Simulation summary

Crystal	Case	Functional	Remark	ΔEf with respect to the bulk β (C2/m) phase and free H₂O at 0 K [meV per cation]	ΔE of the parent bulk vs. β (C2/m) [meV per cation]
freestanding (101̄0)-oriented α-Ga₂O₃ (corundum structure, R3̄c) film 10 cation layers thick	indexed on a 5.0 × 5.0 × 13.4 Å cell, with 7 H2O taken up on each face per 67 Å² cell	r2SCAN+rVV10	not checked against measurements	-102.7	-1.3